Calculations on Cd3Zn4Se7 in R3m (-1% isotropic strain within the (0001) plane) with PBEsol (remark: without LO-TO splitting) yield an ω_max(Γ) of 239 cm-1. With HSE06, we obtain for CeSnO4 in P4/mmm (-4.5% isotropic strain within the (001) plane) (remark: doubtful; without LO-TO splitting) an ω_max(Γ) of 671 cm-1. With HSE12s, we obtain for Ni2AuAl in P4/mmm (remark: without LO-TO splitting) an ω_max(Γ) of 267 cm-1. Calculations on CdHgS2 in I-42d with Stillinger-Weber (force field) (remark: without LO-TO splitting) yield an ω_max(Γ) of 367 cm-1. With PET-OMat-S (machine-learned potential), we obtain for SrAgBi in P-6m2 (remark: without LO-TO splitting) an ω_max(Γ) of 132 cm-1. With HSE06, we obtain for KFeO6Cl in P312 (remark: without LO-TO splitting) an ω_max(Γ) of 851 cm-1. With PET-OMat-S (machine-learned potential), we obtain for MgYZn2Pb in I-4m2 (remark: without LO-TO splitting) an ω_max(Γ) of 252 cm-1. With PBEsol, we obtain for Zr5TaAu2 in P-4m2 (remark: without LO-TO splitting) an ω_max(Γ) of 259 cm-1.